Simulation summary

Formula  Space group  System  Method  Remark  Result
α-quartz O2Si  P3_221, no. 154  Cu–Hf complex (Cu_{i}–Hf_{Si}), ground-state configuration in each charge state  HSE06  not checked against measurements  minimum principal component of the elastic dipole tensor, charge state +1, Fermi level at the valence band maximum (positive for expansion) 1.1 eV; middle eigenvalue of the elastic dipole tensor, charge state +1, E_F at the valence band maximum (positive for lattice expansion) 4.0 eV; maximum principal elastic dipole, charge +1, E_F − E_VBM = 0 (positive for expansion) 11.3 eV
diamond cubic Si  Fd-3m, no. 227  Sb–Pt complex (Sb_{Si}–Pt_{Si}), spin-1/2 center with charge 0, near-Cs symmetry  HSE06  -  sum of Pt atomic spin populations 0.24 electrons; sum of Sb atomic spin populations 0.01 electrons; sum of Si atomic spin populations 0.75 electrons
(100) face of β-ZrF4  -  ligand transfer F* + TiCl4 → Cl* + TiFCl3, which hands Cl to a top Zr atom (originally bonded to 6 F; already with 2 Cl in place of as many F), surface area of 1.54 nm² per cell  r²SCAN+rVV10  other bonds change too; the saddle may be that of another motion  ZPE correction to E_a (from the adsorbed state) -0.01 eV; zero-point energy correction to the transition-state energy, relative to the separated reactants 0.03 eV
interstitial hydrogen in amorphous indium gallium zinc oxide (In:Ga:Zn = 1:3:2)  -  168-atom cell, configuration 1  r²SCAN + transition-state theory  a learned potential made the glass; the activation energy is too high, to judge by measurements  lg(D / cm² s⁻¹) at 100 °C, Fermi level at E_C, with trapping at charge -1 -18.7; lg(D / cm² s⁻¹) at 200 °C, Fermi level at E_C, with trapping at charge -1 -15.1; lg(D / cm² s⁻¹) at 300 °C, Fermi level at E_C, with trapping at charge -1 -12.7
the second intermediate in the aqueous cleavage of the Si-O bond of Si(OH)3-OSi(OH)3 (a cluster model of SiO2) by HF  -  2 further explicit waters, etchant at 1 mol/L, associative path; at this point: adduct  ωB97M-V/SMD//B3LYP-D4  -  Si(central)–O(leaving) Wiberg index 0.33; intrinsic atomic orbital (IAO) charge on the Si center 1.94 e; IAO atomic charge on the departing O atom -0.86 e; bond order (Wiberg) of the new Si–F linkage 0.54
amorphous mixed oxide of indium, gallium and zinc in the atomic proportions 1:1:4  -  Zn atom (with a share of the trapped electrons; neighbours O at 1.87, 2.00 and 2.49 Å; nearest metal Zn at 2.48 Å; 1.58 Å from the defect) at an O vacancy with one H 3.8 Å away (charge -1; as H on metal; the missing O was bonded to 1 In, 1 Ga and 2 Zn; the metals nearest to the vacant site are Zn at 1.6 Å, In at 1.6 Å, Zn at 2.1 Å, Zn at 2.4 Å and Ga at 2.9 Å)  r2SCAN  not checked against measurements; a learned potential made the glass; it may ionize in a larger cell; metals trap two of the electrons, and in HSE06 such forms are almost never as stable as charge +1; without the cell's charged background, about 0.2 eV higher per unit of positive charge; with the core hole its sign may differ  Zn 1s XPS binding energy shift (initial-state approximation) referenced to the mean of all Zn sites in the defect-free film 0.96 eV; initial-state ΔBE(Zn 1s) vs. the same atom without the defect 0.62 eV
4-atom Re cluster on the bare m-HfO2(-111) surface  -  most stable configuration found, no reaction with the surface  r²SCAN+rVV10  this method missed its lab check; rests on an intact structure that is metastable against reacting with the surface  energy gain per atom on clustering of isolated adatoms (positive if clustering is favorable) 2.73 eV; E_detach (one atom to an isolated adatom) 3.97 eV; per-atom energy with the bulk metal as zero 3.17 eV; E_b = (E_slab + n E_atom − E_cluster/slab)/n 4.79 eV; fragmentation energy into adsorbed clusters of 2 and 2 atoms 4.60 eV
HCOOH adsorbed on the MeCp-precovered Ir(211) surface (1.6 MeCp/nm²)  -  in-plane cell area 1.82 nm²  RPBE//rev-vdW-DF2  the same calculation in rev-vdW-DF2 missed its lab check on clean surfaces  chemisorption or physisorption energy (negative if bound) -0.32 eV
amorphous In-Ga-Zn oxide (In:Ga:Zn = 1:1:2)  -  Ga atom (with a share of the trapped electrons; neighbours O at 1.86, 1.89 and 1.94 Å; nearest metal Ga at 2.48 Å; 1.39 Å from the defect) at an O vacancy with one H 2.1 Å away (charge -1; as H on metal; the missing O was bonded to 2 Ga and 1 Zn; the metals nearest to the vacant site are Ga at 1.4 Å, Ga at 1.4 Å, Zn at 2.1 Å, In at 3.1 Å and Zn at 3.1 Å)  r2SCAN  not checked against measurements; a learned potential made the glass; metals trap two of the electrons, and in HSE06 such forms are almost never as stable as charge +1; without the cell's charged background, about 0.2 eV higher per unit of positive charge; with the core hole its sign may differ  Ga 1s XPS binding energy shift (initial-state approximation) referenced to the mean of all Ga sites in the defect-free film -0.13 eV; initial-state ΔBE(Ga 1s) vs. the same atom without the defect 0.16 eV
H2 on Ru/Si-terminated RuSi(110) (CsCl type) with 6.2 P/nm² precoverage  -  in-plane cell area 0.97 nm²  r²SCAN+rVV10//rev-vdW-DF2  the same calculation in rev-vdW-DF2 missed its lab check on clean surfaces  chemisorption or physisorption energy (negative if bound) -0.09 eV
amorphous Ga-Zn-O with Ga:Zn = 1:1  -  Ga atom (neighbours O at 1.84, 1.89 and 1.89 Å; H at 1.60 Å; nearest metal Zn at 2.84 Å; 1.6 Å from the defect) at an O vacancy holding one H (charge 0; as H on metal; the missing O was bonded to 2 Ga and 2 Zn; nearest metals Ga at 1.7 Å, Ga at 1.9 Å, Zn at 2.2 Å, Zn at 2.4 Å and Zn at 3.5 Å)  HSE06 on r²SCAN geometries  not checked against measurements; a learned potential made the glass; this method's Ga and In couplings were 30 to 70% too small in two measured radicals; the isotropic part lacks core polarization; this form is never the stable one in HSE06  isotropic hyperfine parameter for ⁶⁹Ga 289 MHz; ⁶⁹Ga hyperfine tensor principal component with the smallest absolute value 275 MHz; ⁶⁹Ga hyperfine principal value (intermediate in magnitude) 276 MHz; principal value of A(⁶⁹Ga) with the largest magnitude 317 MHz
cubic Y2O3  Ia-3  Ge on Y's site next to a vacancy of O, in its lowest form at each charge  r2SCAN  not checked against measurements  minimum principal component of the elastic dipole tensor, charge state +3, Fermi level at the valence band maximum (positive for expansion) -10.3 eV; middle eigenvalue of the elastic dipole tensor, charge state +3, E_F at the valence band maximum (positive for lattice expansion) -6.8 eV; maximum principal elastic dipole, charge +3, E_F − E_VBM = 0 (positive for expansion) -2.7 eV
gas-phase oxidative addition Ru(chd)(CO)2 + PH3 → RuH(PH2)(chd)(CO)2  -  chd: 1,3-cyclohexadiene  ωB97X-D3(BJ)  a species has a lower, rearranged form; the path may end in a higher isomer of the product  phosphorus–hydrogen distance across the broken bond in the product 3.98 Å; product Mayer bond order for the broken phosphorus–hydrogen bond 0.00; distance between the newly bonded Ru and P atoms in the product 2.47 Å; BO_Mayer(Ru–P) of the new bond in the product 0.83; distance between the newly bonded Ru and H atoms in the product 1.61 Å; BO_Mayer(Ru–H) of the new bond in the product 0.74
amorphous In-Ga oxide (In:Ga = 3:1)  -  Ga atom (bonded to 5 O; 3.13 Å from the defect) at an O vacancy holding one H (charge -1; as H on metal; the missing O was bonded to 3 In and 1 Ga; nearest metals In at 1.9 Å, In at 2.0 Å, Ga at 2.1 Å, In at 2.7 Å and Ga at 3.7 Å)  r2SCAN  such values missed their lab check; a learned potential made the glass; it may ionize in a larger cell; metals trap two of the electrons, and in HSE06 such forms are almost never as stable as charge +1; the sign means little, as η is near 1  NQCC C_Q for Ga-71 9.3 MHz; EFG asymmetry parameter η 0.93
H-covered Ge(100)-p(2×1) with all dimers doubly occupied (one H per dimer Ge)  -  Ta atom (in C8H24N4Ta; bonded to 4 N, and to Ge of the surface) of the adsorbed product of the step Ge-H* + Ta(NMe2)5 → Ge-Ta(NMe2)4* + HNMe2, coverage 0.78 × 10¹⁴ cm⁻²  HSE06 ΔSCF on r²SCAN+rVV10 geometries  not checked against measurements; the product may have lower forms; less sure, as electrons probably drifted into a level that the hole pulls down; less sure for a transition metal in a compound  Ta 4f7/2 core-level shift vs. Ta bonded to 5 N in gas-phase pentakis(dimethylamido)tantalum 0.35 eV
single W atom adsorbed on the Mo(110) surface at a biaxial tensile strain of 1.5%  -  -  r²SCAN+rVV10  -  distance to the closest Mo atom at the energetically most favorable site 2.41 Å; elevation above the unadsorbed surface's outermost atom at the energetically lowest site 1.77 Å; atoms-in-molecules (AIM) charge at the lowest-energy site -0.22 e; absolute value of the Hirshfeld-projected spin moment on the adatom, most stable site 0.00 μB
amorphous Ga-Zn-O with Ga:Zn = 5:1  -  Ga atom (bonded to 4 O at 1.80 to 1.87 Å) (the lower in coupling of 2 such), pristine, quenched model 3  LAK on r²SCAN geometries  such values missed their lab check; a learned potential made the glass  NQCC C_Q for Ga-71 -12.3 MHz
Ni2Si  Pnma  Li migration by the vacancy mechanism, on Ni's site, paired with a vacancy of Ni, axes b < a < c  r2SCAN  -  Bader charge of Li in the lowest-energy configuration 0.84 e; magnetic moment of Li in the lowest-energy state 0 μB; ΔV_rel (ground state) -2.9 Å³; d_min(Li-Si) in the lowest-energy configuration 2.47 Å; d_min(Li-Ni) in the lowest-energy configuration 2.48 Å
Mo3Al  Pm-3n  V on Mo's site, rich limits set by the pure elements or spontaneous vacancies, ignoring other compounds  r2SCAN  not checked against measurements  defect formation energy of dissolved V, Mo-rich chemical potentials, bulk V reference -0.18 eV; defect formation energy of dissolved V, Al-rich chemical potentials, bulk V reference -0.52 eV
TaN  P-6m2  cleavage through a sheet of Si on Ta sites in the (10-10) plane, WC-type structure, 2.95 Si per nm² or 1 per 4 primitive cells of the plane, neutral cell, cut between atomic planes 1.70 Å apart, with N outermost on one side and Ta on the other  r²SCAN+rVV10 on r²SCAN geometries  not checked against measurements; r2SCAN probably overstates the clean faces' magnetism; the clean faces are a reconstruction, which may need heat to form  segregation energy per Si atom from the bulk to the relaxed fracture surface (negative for an embrittler) -1.05 eV; relative shift of the relaxed separation work from the pure-crystal value -10.1 %; relaxed cleavage energy (sum over both faces) 4.44 J/m^2
Al on Ga's site near the interface of amorphous Al2O3 on amorphous InGaZnO4  -  1.1 Å into the amorphous InGaZnO4 from interface 1, at a site bonded to 4 O  HISS  one site in one model; the same calculation in HSE06 missed its lab check  trap energy E_T − E_V for the +1/0 transition, with respect to the a-InGaZnO4 valence band 1.55 eV
gaseous ZrCl3(OAc)  -  name: (acetato)trichlorozirconium  binary-encounter-Bethe (BEB) theory on G0W0 levels//ωB97X-D3(BJ)  not checked against measurements  total EI cross section (100 eV) 20.9 Å²; total EI cross section (200 eV) 16.8 Å²; total EI cross section (500 eV) 9.94 Å²; total EI cross section (1000 eV) 6.04 Å²
β-Si3N4(10-10) with 4.5 NH2/nm² and 4.5 NH/nm²  -  band of the rock of NH2 bonded to Si (4 modes per cell) at the reacting site before the step N-H* + Hf(NMe2)4 → N-Hf(NMe2)3* + HNMe2, in-plane cell area of 1.3 nm²  r²SCAN+rVV10  such values missed their lab check in r2SCAN+rVV10  intensity-weighted ⟨ν̃_harm⟩ 937 cm-1; ν̃_harm with H replaced by ²H 734 cm-1
HCl + Ga(OH)2(OGaCl2(H2O))(H2O) = GaCl3(H2O) + Ga(OH)3(H2O) (aqueous, left to right)  -  in pure water, 1 M undissociated molecules, continuum solvation only  ωB97M-V/C-PCM//B3LYP-D4  checked against only a few measurements  reaction free energy at 25 °C -7.6 kJ/mol